Computed values

hybrid DFT (HSE06) run on SrMg2H6 (P4/mmm) finished: theoretical VBM–CBM gap = 3.76 eV
hybrid DFT (HSE06) run on NaBiO2 (Fdd2) finished: theoretical minimum vertical gap between the valence and conduction bands = 2.29 eV
DFT (r2SCAN) run on HfSnSe3 (Pnma), (101) surface finished: surface energy γ = 0.11 J/m²
DFT (PBEsol) run on Ti2B (I4/mcm), compare: mixture finished: V_PBEsol = 12.30 Å3/atom, PBEsol formation enthalpy ΔHf at 0 K = -0.433 eV/atom
DFT (r2SCAN) run on MgCuZn3 (Fm-3m) finished: theoretical VBM–CBM gap = 0.00 eV
r2SCANh run on Na2Pa2Ta2O11 (C2/c) finished: theoretical VBM–CBM gap = 4.31 eV
DFT (r2SCAN) run on Tl2MoO6 (C2/c) finished: theoretical minimum vertical gap between the valence and conduction bands = 1.57 eV
hybrid DFT (HSE06) run on Co2MnO5(OH) (Pmn21) finished: theoretical minimum vertical gap between the valence and conduction bands = 1.44 eV